TiMnFePt (#216)
functional: rVV10
C12: 156.0 GPa
C44: 82.94 GPa
largest local magnetic moment (spin contribution): 3.357 Bohr magnetons
MAE per atom (> 0 for easy axis): 0.000 meV atom⁻¹
MAE per unit volume (positive for easy-axis anisotropy): 0.000 MJ/m³
orbital contribution to the magnetic moment of the most magnetic element: 0.038 Bohr magnetons

Co2NiSn (#123)
functional: PBEsol
remark: doubtful: it relaxed to a cell whose proportions differ from the given one's by over 8%
C12: 163.8 GPa
C13: 155.9 GPa
C33: 258.6 GPa
C44: 119.8 GPa
largest local magnetic moment (spin contribution): 1.027 Bohr magnetons
Poisson's ratio (Hill): 0.312

TiTaFeNi (F-43m)
functional: r2SCAN
remark: doubtful
C12: 149.9 GPa
C44: 74.84 GPa
largest local magnetic moment (spin contribution): 1.654 Bohr magnetons
Poisson's ratio (Hill): 0.349
speed of sound (longitudinal, polycrystalline): 5.025 km/s
aggregate shear-wave velocity VS: 2.420 km/s

ZrCo2In (#225)
functional: PBEsol
C12: 124.8 GPa
C44: 90.27 GPa
largest local magnetic moment (spin contribution): 0.607 Bohr magnetons
Poisson's ratio (Hill): 0.297
speed of sound (longitudinal, polycrystalline): 5.475 km/s
aggregate shear-wave velocity VS: 2.942 km/s